AlN, Hf$_{Al}$–Li$_{Al}$, charge 0, spin 1/2, about C1 symmetry, nucleus: Al with 4 N at 1.87 to 1.91 Å, 1.91 Å from the atom with the most spin
functional: r²SCAN on HSE06 geometries
remark: the isotropic part lacks core polarization
a$_{iso}$(²⁷Al): -24.3 MHz
²⁷Al anisotropic hyperfine constant b (A∥ = a + 2b): 1.05 MHz